Calculated properties

formula & space group & method & quadrupole coupling of ¹²¹Sb [mm/s] \\
\hline
tetragonal VFeSbO$_{6}$ & P4$_{2}$nm & r2SCAN+rVV10 & 2.21 \\